Computed values

outward diffusion of S at the Si-terminated tetragonal MoSi2(112) surface, 1.2 S atoms/nm², from its most stable site up to 2.15 Å deep to that on the surface
functional: rev-vdW-DF2
remark: not checked against measurements; metastable, as a structure with a displaced host atom lies over 1 eV lower; the saddle leads to a state with a displaced host atom; not the effective barrier, as the route passes a lower minimum that would trap the atom
ETS − EIS without zero-point energy: 0.23 eV

P out-diffusion at the Co/Si-terminated CoSi2(110) surface, 1.2 P atoms/nm², from its most stable site 2.15 to 4.3 Å deep to that up to 2.15 Å deep
functional: RPBE on rescaled rev-vdW-DF2 geometries
remark: not checked against measurements; the saddle leads to a state with a displaced host atom; not the effective barrier, as the route passes a lower minimum that would trap the atom
ETS − EIS without zero-point energy: 0.18 eV